Formula, System, Functional, Lowest non-acoustic phonon frequency at the Gamma point [1/cm]
solid Au(C9H18N2)(hmds) (C9H18N2 has SMILES CC(C)N1[C-]=[N+](C(C)C)CC1), 2 formula units per primitive cell of the C2/c molecular crystal, rev-vdW-DF2, 20